First-principles data

According to r2SCAN meta-GGA, Ga3Si5Zr4 in Cm has a Zr-site bond distance averaged over the first neighbor shell of 2.911 Å.